| formula | space group | method | result | experiment |
|---|---|---|---|---|
| monoclinic La2NiMnO6 | - | r²SCAN+U | ρ 6.93 g cm⁻³; energy relative to the most stable decomposition products -49 meV per atom | - |
| GeSb2Se4 | R-3m, rhombohedral | r²SCAN+rVV10 | ρ 5.85 g cm⁻³; cohesive energy 3.17 eV per atom | - |
| Cd2ZnTe2S | Cmc2_1, orthorhombic | r²SCAN+rVV10 | ρ 5.56 g cm⁻³; energy relative to the most stable decomposition products 57 meV per atom; cohesive energy 2.67 eV per atom | - |
| DyMgAg | P-62m, hexagonal | r²SCAN | ρ 7.03 g cm⁻³; energy relative to the most stable decomposition products -18 meV per atom; density of states at the Fermi energy 0.75 per eV per atom | - |
| Ti2Ni3Cu3 | Pmm2, orthorhombic | r²SCAN | ρ 8.00 g cm⁻³; energy relative to the most stable decomposition products 27 meV per atom; cohesive energy 4.64 eV per atom; density of states at the Fermi energy 0.48 per eV per atom | - |
| Pd(AsF6)2 | P-1, triclinic | r²SCAN+rVV10 | ρ 4.38 g cm⁻³; energy relative to the most stable decomposition products -52 meV per atom; cohesive energy 3.55 eV per atom | - |
| Ba7HgAl16O32 | P1, triclinic | r²SCAN | ρ 4.23 g cm⁻³; energy relative to the most stable decomposition products 21 meV per atom; cohesive energy 6.11 eV per atom | - |
| LaSnBi | Cmcm, orthorhombic | PBEsol | ρ 8.60 g cm⁻³; energy relative to the most stable decomposition products 2 meV per atom; density of states at the Fermi energy 0.41 per eV per atom | - |
| Sm2TlTe | R-3m, rhombohedral | r²SCAN+rVV10 | ρ 8.56 g cm⁻³; density of states at the Fermi energy 0.45 per eV per atom | - |
| Sr3Ru4O12 | I4/mmm, tetragonal | r²SCAN | ρ 6.07 g cm⁻³; energy relative to the most stable decomposition products 57 meV per atom; cohesive energy 5.21 eV per atom; density of states at the Fermi energy 0.15 per eV per atom | - |
| NdSiS3 | P2_1/c, monoclinic | HSE06 | ρ 3.96 g cm⁻³; energy relative to the most stable decomposition products 27 meV per atom | - |
| double perovskite Ca2AlNbO6 | - | r²SCAN+rVV10 | ρ 4.48 g cm⁻³; energy relative to the most stable decomposition products -33 meV per atom; cohesive energy 6.54 eV per atom | - |
| GdNiGa3Ge | I4/mmm, tetragonal | r²SCAN | ρ 7.99 g cm⁻³; energy relative to the most stable decomposition products 140 meV per atom; cohesive energy 3.93 eV per atom; density of states at the Fermi energy 0.40 per eV per atom | - |
| MgZn2S3 | Cmc2_1, orthorhombic | r²SCAN+rVV10 | ρ 3.41 g cm⁻³; energy relative to the most stable decomposition products 28 meV per atom; cohesive energy 3.59 eV per atom | - |
| Tm2AlC | P6_3/mmc, hexagonal | r²SCAN | ρ 7.54 g cm⁻³; energy relative to the most stable decomposition products 179 meV per atom; density of states at the Fermi energy 0.57 per eV per atom | - |
| Pr2GeS | P4/mmm | r²SCAN | ρ 5.99 g cm⁻³; energy relative to the most stable decomposition products -15 meV per atom; density of states at the Fermi energy 0.20 per eV per atom | - |
| LaPdAs | P63/mmc | r²SCAN | ρ 7.90 g cm⁻³; energy relative to the most stable decomposition products -51 meV per atom; cohesive energy 5.03 eV per atom; density of states at the Fermi energy 0.12 per eV per atom | - |
| Y5Se2 | C2/c, monoclinic | r²SCAN | ρ 5.10 g cm⁻³; energy relative to the most stable decomposition products 119 meV per atom; cohesive energy 4.70 eV per atom; density of states at the Fermi energy 0.84 per eV per atom | - |
| Ge5Te6 | R-3m | r²SCAN+rVV10 | ρ 6.29 g cm⁻³; energy relative to the most stable decomposition products 24 meV per atom; cohesive energy 3.23 eV per atom; density of states at the Fermi energy 0.51 per eV per atom | - |
| CdGa4Sb4S | R3m, rhombohedral | r²SCAN+rVV10 | ρ 5.44 g cm⁻³; energy relative to the most stable decomposition products 8 meV per atom; cohesive energy 3.09 eV per atom | - |
| Sr3Fe2O7 | I4/mmm, tetragonal | r²SCAN | ρ 5.49 g cm⁻³; energy relative to the most stable decomposition products 0 meV per atom; cohesive energy 5.31 eV per atom; density of states at the Fermi energy 0.12 per eV per atom | - |
| ZrTi2Ge | P4_2/n, tetragonal | r²SCAN+rVV10 | ρ 5.87 g cm⁻³; energy relative to the most stable decomposition products 121 meV per atom; cohesive energy 5.49 eV per atom; density of states at the Fermi energy 0.57 per eV per atom | - |
| BaSiO3 | R-3m | r²SCAN | ρ 5.98 g cm⁻³; energy relative to the most stable decomposition products 256 meV per atom; cohesive energy 6.03 eV per atom | BaSiO3 (orthorhombic, P212121): density = 4.399 g/cm³ (298 K) |
| MnFe2Ge3 | Cmmm | r²SCAN | ρ 7.23 g cm⁻³; energy relative to the most stable decomposition products 54 meV per atom; cohesive energy 4.07 eV per atom; density of states at the Fermi energy 0.43 per eV per atom | - |
| Ca6Pd5 | Immm, orthorhombic | r²SCAN-L | ρ 4.90 g cm⁻³; density of states at the Fermi energy 0.39 per eV per atom | - |
| Sc5Cu2 | I4/mmm, tetragonal | r²SCAN | ρ 4.05 g cm⁻³; energy relative to the most stable decomposition products 66 meV per atom; cohesive energy 4.10 eV per atom; density of states at the Fermi energy 0.81 per eV per atom | - |
| Y6C2N | C2/m, monoclinic | r²SCAN | ρ 4.71 g cm⁻³; energy relative to the most stable decomposition products 21 meV per atom; cohesive energy 5.66 eV per atom; density of states at the Fermi energy 0.54 per eV per atom | - |
| Sr23CaHf4O32 | Cmmm, orthorhombic | r²SCAN | ρ 5.27 g cm⁻³; energy relative to the most stable decomposition products 29 meV per atom; cohesive energy 5.84 eV per atom | - |
| ThNi2In | Pmma, orthorhombic | r²SCAN | ρ 10.17 g cm⁻³; energy relative to the most stable decomposition products 2 meV per atom; cohesive energy 4.84 eV per atom; density of states at the Fermi energy 0.43 per eV per atom | - |
| Pb3Tb14Se24 | C2 | r²SCAN+rVV10 | ρ 7.85 g cm⁻³; energy relative to the most stable decomposition products 44 meV per atom | - |
| TiV2 | I4/mmm | PBEsol | ρ 5.85 g cm⁻³; energy relative to the most stable decomposition products 42 meV per atom; density of states at the Fermi energy 1.48 per eV per atom | - |
| Cu2InO4 | I4_1/a, tetragonal | r²SCAN | ρ 7.04 g cm⁻³; energy relative to the most stable decomposition products 2 meV per atom; cohesive energy 4.18 eV per atom | - |